Simulation summary

Q: What does r2SCAN give for a (110)-oriented KSb$_{4}$F$_{13}$ surface (#82) (terminated by a half-occupied layer of K over F)?
A: The mean specific surface energy is 0.22 J/m2 and the mean surface stress (f$_{xx}$ + f$_{yy}$)/2 (tension positive) is -0.2 N/m.

Q: What does r2SCAN+rVV10 with HSE06 band edges give for Pm on Sr's site in Sr2SnS4 (Ama2) (site 4a at 0 0 0)?
A: The non-4f unpaired-electron count for net charge +1 is 0.00, the non-4f unpaired-electron count for net charge 0 is 1 and the non-4f unpaired-electron count for net charge -1 is 0.00.